Crystal	Case	Theory	Remark	Initial-state Zn 1s binding-energy shift (relative to its element's mean in the defect-free film) [eV]	Initial-state Zn 1s binding-energy shift (relative to the same atom without the defect) [eV]
amorphous In-Ga-Zn-O (In:Ga:Zn = 1:4:1)	Zn atom (bonded to 5 O; 2.75 Å from the defect) at an O vacancy holding one H (charge -1; as H on metal; the missing O was bonded to 1 In, 2 Ga and 1 Zn; nearest metals Zn at 2.1 Å, In at 2.2 Å, Ga at 2.2 Å, Ga at 2.8 Å and Zn at 3.1 Å)	DFT (r2SCAN)	not checked against measurements; a learned potential made the glass; it may ionize in a larger cell; metals trap two of the electrons, and in HSE06 such forms are almost never as stable as charge +1; without the cell's charged background, about 0.2 eV higher per unit of positive charge; with the core hole its sign may differ	-0.28	-0.37